Calculated properties

[HSE06 hybrid DFT] ScRh2Pt2In3 [Cm]: enthalpy of mixing ΔH_mix from the R-3m end members ScRh4In3 and ScPt4In3 = 3.878 meV atom⁻¹